First-principles data

crystal; case; method; remark; result
interstitial H near the interface of nitrided SiO2 on 4H-SiC(11-20); d = 5.5 Å from interface 1 into a-SiO2, bonding: 1 O (q = +1), 1 Si (q = -1); HSE06; "one site in one model; its depth differs with its charge"; "net spin moment (charge state -1) 0.00 μB; length of the H atom's shortest bond, to Si (charge state -1) 1.492 Å; intrinsic atomic orbital (IAO) charge of the H atom (charge state -1) -0.23 e"
Ti_Zn with added H near the a-Al2O3/a-InGaZn4O7 interface; 2.3 Å from interface 1 on the amorphous InGaZn4O7 side; HSE06; one site in one model; net spin moment (charge state +1) 0.00 μB
near-interface O vacancy in SiO2/Si(110); 2.6 Å from interface 2 in a-SiO2, coordinated by 2 Si; HSE06; one site in one model; "net spin moment (charge state +2) 0.00 μB; shortest distance across the vacancy, Si-Si (charge state +2) 5.00 Å"
free-standing 2H-phase MoS2 monolayer with one S atom replaced by O2; -; HSE06; such sites, shapes and spins missed their lab check; net spin moment (charge 0) 0.0 μB